First-principles data

hexagonal LiICl$_{2}$ [P6$_{3}$/mmc] was studied in MACE-MPA-0 (machine-learned potential), where its shear modulus (Hill average) equals 9.97 GPa, its Young's modulus (Hill average) equals 26.44 GPa, its elastic constant C11 equals 24.50 GPa, its elastic constant C12 equals 16.26 GPa, its elastic constant C13 equals 12.40 GPa and its elastic constant C33 equals 146.1 GPa.

tetragonal NbNi$_{8}$ [I4/mmm] was studied in SevenNet-0 (machine-learned potential), where its shear modulus (Hill average) equals 73.53 GPa, its Young's modulus (Hill average) equals 197.3 GPa, its elastic constant C11 equals 336.6 GPa, its elastic constant C12 equals 103.0 GPa, its elastic constant C13 equals 178.3 GPa and its elastic constant C33 equals 280.4 GPa.

TaTi3P2 [I4mm] was studied in HSE, where its shear modulus (Hill average) equals 104.0 GPa, its Young's modulus (Hill average) equals 263.9 GPa, its elastic constant C11 equals 279.8 GPa, its elastic constant C12 equals 153.4 GPa, its elastic constant C13 equals 114.7 GPa and its elastic constant C33 equals 391.0 GPa.

triclinic PbTaNbO$_{6}$ [P$\bar{1}$] (P$\bar{1}$ ordered phase, 67% dissimilar pairs) was studied in SevenNet-l3i5 (machine-learned potential), where its shear modulus (Hill average) equals 40.97 GPa, its Young's modulus (Hill average) equals 106.6 GPa, its highest zone-centre vibration of the computed cell equals 816.1 cm⁻¹, its energy relative to the Cm order equals 1.014 meV/atom, its Poisson's ratio (Hill average) equals 0.301 and its longitudinal speed of sound in a polycrystal equals 4.562 km/s.

tetragonal Zr$_{3}$Pd$_{4}$Sb$_{4}$ [I$\bar{4}$2m] was studied in PET-MAD-S 1.6 (machine-learned potential), where its shear modulus (Hill average) equals 38.13 GPa, its Young's modulus (Hill average) equals 101.6 GPa, its elastic constant C11 equals 141.1 GPa, its elastic constant C12 equals 85.01 GPa, its elastic constant C13 equals 80.29 GPa and its elastic constant C33 equals 138.7 GPa.

tetragonal Pt$_{2}$CoAl$_{3}$ [P4/mmm] was studied in PET-OMat-S (machine-learned potential), where its shear modulus (Hill average) equals 47.52 GPa, its Young's modulus (Hill average) equals 131.0 GPa, its elastic constant C11 equals 206.0 GPa, its elastic constant C12 equals 160.2 GPa, its elastic constant C13 equals 167.3 GPa and its elastic constant C33 equals 217.2 GPa.

orthorhombic Mg$_{3}$HgSe$_{4}$ [Pmm2] (in the unit cell of Cd$_{3}$HgSe$_{4}$) was studied in GGA-PBEsol, where its shear modulus (Hill average) equals 15.88 GPa, its Young's modulus (Hill average) equals 41.74 GPa, its Poisson's ratio (Hill average) equals 0.314, its longitudinal speed of sound in a polycrystal equals 3.688 km/s and its transverse speed of sound in a polycrystal equals 1.921 km/s.

Within PET-OMAD-S (machine-learned potential), trigonal Ga$_{2}$Al$_{4}$AsBi$_{5}$ [P3m1] (in the unit cell of Ga$_{2}$Al$_{4}$AsSb$_{5}$) is found to have a shear modulus (Hill average) of 18.50 GPa, a Young's modulus (Hill average) of 50.48 GPa, an elastic constant C11 of 89.56 GPa, an elastic constant C12 of 49.83 GPa, an elastic constant C13 of 44.50 GPa and an elastic constant C33 of 102.5 GPa.